monoclinic Ga2O3, Be substitutional on Ga complexed with an O vacancy defect, charge -1, on the O site with 3 Ga at 1.84 to 1.94 Å and the Ga site with 6 O at 1.94 to 2.07 Å, atom: Ga with 3 O at 1.90 to 1.95 Å and 1 Ga at 2.43 Å, 1.6 Å from the defect by HSE06 ΔSCF on r²SCAN geometries (remark: such values missed their lab check, which had only other elements) → Ga 2p binding energy shift with respect to the corresponding site in the pristine bulk -0.82 eV, Ga 2p XPS chemical shift vs. the mean of all gallium sites in the defect-free crystal -0.77 eV
amorphous In-Ga mixed oxide with a molar In-to-Ga ratio of 1:2, Ga atom (with a share of the trapped electrons; neighbours O at 1.88, 1.99, 2.03 and 2.08 Å; nearest metal In at 2.74 Å; 1.72 Å from the defect) at an O vacancy (charge 0; the missing O was bonded to 1 In and 2 Ga; nearest metals In at 1.6 Å, Ga at 1.7 Å, Ga at 2.4 Å, Ga at 3.2 Å and Ga at 3.7 Å) by HSE06 ΔSCF on r²SCAN geometries (remark: not checked against measurements; a learned potential made the glass) → XPS chemical shift ΔEb of the Ga 2p level relative to its mean in the defect-free film -0.20 eV